* tetragonal LaAu2Ga2 (#129): r²SCAN bulk modulus 102 GPa
* orthorhombic Dy3GaO6 (#36): a learned potential, on slabs that it relaxed and DFT didn't mean surface energy of the equilibrium shape, from slabs that a learned potential relaxed and DFT didn't 1.28 J/m², share of the equilibrium shape on its main form of face, from slabs that a learned potential relaxed and DFT didn't 45 %, flatness of the equilibrium shape, from slabs that a learned potential relaxed and DFT didn't 1.16, elongation of the equilibrium shape, from slabs that a learned potential relaxed and DFT didn't 1.2, sphericity of the equilibrium shape, from slabs that a learned potential relaxed and DFT didn't 0.91